Simulation summary

PBE predicts that a (110) slab of orthorhombic HfSiTe4 (space group Cmc21) (11.4 Å film) has an average nearest-neighbor distance ⟨d_NN⟩ of 2.688 Å, a distance between the top and bottom atomic planes of the slab of 11.26 Å and a min. internuclear distance of 2.504 Å.
PBEsol gives the (010) surface of HfTiO4 (space group P21/m) (3.8 Å film) an average nearest-neighbor distance ⟨d_NN⟩ of 1.851 Å, a distance between the top and bottom atomic planes of the slab of 2.428 Å and a min. internuclear distance of 1.801 Å.
PBEsol predicts that a (001) slab of monoclinic TiGeSi (space group C2/c) (10.8 Å film) has an average nearest-neighbor distance ⟨d_NN⟩ of 2.546 Å, a distance between the top and bottom atomic planes of the slab of 8.996 Å and a min. internuclear distance of 2.469 Å.
PBE gives a (11-20) slab of 1T-NiTe2 (9.7 Å film) an average nearest-neighbor distance ⟨d_NN⟩ of 2.507 Å, a distance between the top and bottom atomic planes of the slab of 7.894 Å and a min. internuclear distance of 2.479 Å.